Calculations on HF-facilitated water attack on cluster-modeled SiO2 (SiF3-OSi(OH)3) with Si-O bond rupture in an aqueous medium (3 further explicit waters, etchant at 1 mol/L, associative path) with LC-ωPBE-D3(BJ)/SMD//B3LYP-D4 (remark: this method missed its lab check; in ωB97M-V/SMD it lies below a neighboring minimum, so is no barrier from that side) yield a Gibbs free energy change from the isolated reactants to the second transition state (involving 2 H transfers) at 25 °C of 11.4 kJ mol⁻¹ and a G_rel of the 3rd TS (H transfer, T = 25 °C, zero at separated reactants) of 30.6 kJ mol⁻¹.
Calculations on one CO molecule in hydrogenated amorphous Si network (H12Si108) in which 10% of the atoms are H with rev-vdW-DF2 on r2SCAN+rVV10 geometries (remark: not checked against measurements; a learned potential made the glass; for the intact gas, which may also react with the glass; may be too low, as a cell with no path isn't counted; in some cells the gas is partly an ion, which semilocal DFT favours) yield an overall permeation barrier along the optimal minimum-energy path (MEP) through the glass, referenced to the isolated gas species (2-cell median) of 1.75 eV and a median diffusion barrier over 2 cells (highest point on the lowest-barrier path through the glass, relative to the lowest-energy site) of 1.66 eV.
With CCSD(T)//ωB97X-D3(BJ), we obtain for the gas-phase ligand-exchange reaction MoO2F2 + Al(C2H5)3 → MoO2(C2H5)F + Al(C2H5)2F (remark: not checked against measurements) a heat of reaction ΔH at 298 K of -97.8 kJ mol⁻¹.
Calculations on the reaction [C4H10O3P]H* + Hf(NMe2)4 → [C4H10O3P]Hf(NMe2)3* + HNMe2 (Hf(NMe2)4 = tetrakis(dimethylamido)hafnium) at a full inhibitor layer of butylphosphonic acid (bound by BuPO3H2 → PC4H10O3* + ½ H2; 5.4 per nm²), less one molecule per cell, on bare W(110) (1.48 nm² cell) with rev-vdW-DF2//r2SCAN+rVV10 (remark: not checked against measurements; the reference layer relaxed to a lower form) yield a ΔE‡ relative to the separated reactants of 1.03 eV and an activation barrier relative to the adsorbed state of 1.64 eV.
Calculations on rutile-type TiO2 ((110) film strained 25% of the way to the lattice of RuO2, space group Cmmm, the ideal rutile cell's axes a ≤ b, single domain at 0 K and fixed strain) with r2SCAN+rVV10 with PBEsol's Born charges and ε∞ (remark: this method missed its lab check; functionals disagree on whether it's polar; its symmetry isn't settled; undoped rutile TiO2 comes out much too soft) yield a large-signal εr (E ⊥ film plane, ±1 MV/cm) of 231, a field-induced polarization perpendicular to the film at 1 MV/cm of 20.35 μC cm⁻² and a stored energy density at an out-of-plane field of 1 MV/cm of 7.71 J/cm³.
With RPBE//r2SCAN+rVV10, we obtain for the ligand transfer O* + BF3 → O-BF2* + F*, which hands F to a top Hf atom (originally bonded to 6 O) on bare monoclinic HfO2(-111) (1.31 nm² cell) (remark: not checked against measurements; a higher saddle may lie on the way; the saddle covers only a later part of the step) an Ea from the adsorbed state of 0.30 eV and a saddle-point energy relative to the separated reactants of -0.92 eV.
With r2SCAN, we obtain for an O atom (bonded to 2 In and 1 Ga; 2.83 Å from the defect) at an O vacancy holding one H (charge +1; as H on metal; the missing O was bonded to 2 In and 1 Ga; nearest metals Ga at 2.0 Å, In at 2.4 Å, In at 2.7 Å, In at 3.1 Å and In at 3.3 Å) in In-Ga-Zn oxide (amorphous, 10:1:1 metal atomic ratio) (remark: such values missed their lab check; a learned potential made the glass) a ¹⁷O QCC (C_Q) of 4.22 MHz and an asymmetry parameter of the nuclear quadrupole interaction of 0.51.
Calculations on a Ga atom (bonded to 4 O; 3.02 Å from the defect) at interstitial H (charge -1; as H on metal; nearest metals In at 1.9 Å, In at 2.0 Å, Ga at 3.0 Å, In at 3.1 Å and In at 3.4 Å) in amorphous InGaO_x (In/Ga = 3/1) with r2SCAN (remark: not checked against measurements; a learned potential made the glass; usually not the lowest form at this charge; includes a lasting rearrangement of the glass; without the cell's charged background, about 0.2 eV higher per unit of positive charge; with the core hole its sign may differ) yield an initial-state ΔBE(Ga 1s) vs. the Ga mean in the defect-free film of 0.38 eV and an initial-state contribution to the Ga 1s binding energy shift, referenced to the same atom with no defect present of -0.01 eV.
Calculations on NO* on Si-terminated t-MoSi2(112) with RPBE//rev-vdW-DF2 (remark: the same calculation in rev-vdW-DF2 missed its lab check; the surface itself rearranges) yield an Ead (negative = bound) of -1.74 eV and an E_form (ref. NH3(g), H2O(g), H2(g)) of 2.35 eV.
With PBEsol, we obtain for polar orthorhombic (Pca21) ZrO2 with Pb on 9.38% of the cation sites and compensating vacancies on 4.69% of the O sites (stress-free, one quasi-random Zr29Pb3O61 cell, uniform polarization reversal with oxygen crossing the cation planes, through Pbcm) (remark: not checked against measurements) a ferroelectric switching barrier of 107.8 meV per formula unit, an energy offset of the reversed-polarization state from the starting state, without dopant migration of 0.8 meV per formula unit and a c-axis spontaneous polarization, half the polarization change on switching of 61.8 μC cm⁻².
Calculations on the gas-phase reaction BH2(nPr) → BH3 + propene with transition-state theory on r2SCAN-D4//ωB97M-V (remark: not checked against measurements; the saddle lies below the separated products) yield a log10 of the high-pressure-limit rate constant in s⁻¹ at 200 °C of 2.3, a log10 of the high-pressure-limit rate constant in s⁻¹ at 300 °C of 4.9 and a log10 of the high-pressure-limit rate constant in s⁻¹ at 400 °C of 6.7.
Calculations on NHNH(ads) → NHN(ads) + H(ads) on the Ru(10-11) surface with harmonic transition-state theory on rev-vdW-DF2 (remark: this method missed its lab check on barriers) yield a log10(k1/s⁻¹), forward step, T = 200 °C of 4.5, a log10(k1/s⁻¹), forward step, T = 300 °C of 6.0, a log10(k1/s⁻¹), forward step, T = 400 °C of 7.2, a log10(k_rev/s⁻¹) at 300 °C, per site at unit coverages of 3.5 and a log10 of the probability of reaction per surface impingement from the gas at 300 °C of 0.0.
With RPBE//r2SCAN+rVV10, we obtain for the reaction H* + H* → H2(g) (recombinative desorption) at the two atoms of one dimer (Si-H and Si-H) on otherwise uncovered silicon (001) surface with 2×1 periodicity (2.36 nm² cell) (remark: not checked against measurements) an overall reaction energy, products separated of 1.68 eV, a ΔE_rxn (adsorbed products, before desorption) of 1.70 eV and a ΔE_des of the gaseous product of -0.03 eV.
With PBEsol ΔSCF on r2SCAN+rVV10 geometries, we obtain for a surface Al atom (bonded to 6 Ru and Al, and to O of the adsorbate; 0.1 Å above the adsorbate-free surface's top heavy atom) beside intact adsorbed Ti(OMe)4 on clean (110)-oriented RuAl surface (coverage 1.00 per nm²) (remark: its lab check passed, but had no case like this) an Al 2p3/2 CLS relative to the substrate component of 0.54 eV.
Calculations on Ti on Ga's site next to a vacancy of Ga in zinc-blende GaP (F-43m) (in the lowest form on its migration path) with HSE06 (remark: not checked against measurements) yield a defect relaxation volume in charge state -2 at EF = E_VBM of -7.2 Å³ and a relaxation volume in charge state -2 with the Fermi level at the conduction band minimum of -0.8 Å³.
With RPBE//r2SCAN+rVV10, we obtain for an inhibitor layer of diethyl disulfide (bound by Et2S2 → 2 C2H5S*) on bare Mo(110) slab (1.54 nm² cell) (remark: r2SCAN+rVV10 missed its lab check on layers' densities and losses) a full-layer coverage, until sites run out or further molecules gain over 2.1 eV less than the first of 2.0 molecules per nm².
Calculations on the reaction N-H* + Si2Cl6 → N-Si(SiCl3)Cl2* + HCl (first ligand exchange; SiCl3 = trichlorosilyl) on β-Si3N4(0001) substrate with reactive-site densities of 6.0 NH2/nm² and 6.0 NH/nm² (1.50 nm² cell) with RPBE//r2SCAN+rVV10 (remark: r2SCAN+rVV10 missed its lab check on barriers; other bonds change too) yield an Eb,rev referenced to the adsorbed products of 1.29 eV and a maximum uphill energy along the full pathway through desorption, from any state to any later one of 1.53 eV.
Calculations on B_{i} in alpha-quartz SiO2 (P3_221) (charge +2, spin 1/2, about C1 symmetry, nucleus: Si with 4 O at 1.58 to 1.77 Å, 2.86 Å from the atom with the most spin) with DD-PBE0 on HSE06 geometries (remark: this charge is never the stable one) yield an integrated spin magnetization in the atom's Voronoi volume of 0.013 electrons.
With r2SCAN, we obtain for W_{Ge} in diamond-cubic Ge (Fd-3m) (in its lowest form at each charge) an isotropic elastic dipole in charge state 0 (positive for lattice expansion) of 2.2 eV.
With HSE06 on r2SCAN+rVV10 geometries, we obtain for a substrate-free film of 6 cation layers cut parallel to (10-10) from a wurtzite-type AlN crystal (P63mc) (at +2% biaxial strain, bare) (remark: this method missed its lab check; the k-mesh can miss a band edge) an E_vac − E_VBM(bulk) averaged over both surfaces of 6.85 eV.
Calculations on scission of chemisorbed PF2 into adsorbed PF and adsorbed F on CsCl-type RuSi(110) with Ru/Si termination with harmonic transition-state theory on RPBE//rev-vdW-DF2 yield a log10(k1/s⁻¹), forward step, T = 200 °C of 3.8, a log10(k1/s⁻¹), forward step, T = 300 °C of 5.4, a log10(k1/s⁻¹), forward step, T = 400 °C of 6.5 and a log10(k_rev/s⁻¹) at 300 °C, per site at unit coverages of 6.8.
Calculations on a stack of amorphous SiO2 between TaN(001) electrodes with 4.0 extra O atoms/nm² with HSE06 (remark: one small model of the interface) yield an areal density of electrons transferred to the electrode (Bader) of -4.99 per nm².
With transition-state theory on rev-vdW-DF2//r2SCAN+rVV10, we obtain for isopropoxodimethylaluminium adsorbed on bare Cu(111) (0.88 nm² cell) (remark: this method missed its lab check on desorption) an Arrhenius activation energy for molecular desorption (250 °C) of 1.09 eV, a common logarithm of k_des in s⁻¹ for the molecularly adsorbed species leaving intact at 150 °C of 5.3, a common logarithm of k_des in s⁻¹ for the molecularly adsorbed species leaving intact at 250 °C of 7.8, a common logarithm of k_des in s⁻¹ for the molecularly adsorbed species leaving intact at 350 °C of 9.5 and a common logarithm of k_des in s⁻¹ for the molecularly adsorbed species leaving intact at 450 °C of 10.7.
Calculations on the gas-phase dissociation Si2H5(NiPr2) → SiH3SiH2N(CH(CH3)2)CHCH3 + CH3 (parent molecule: (diisopropylamino)disilane) with CCSD(T)//ωB97X-D3(BJ) (remark: not checked against measurements) yield a bond dissociation energy (BDE) at 0 K of 3.41 eV.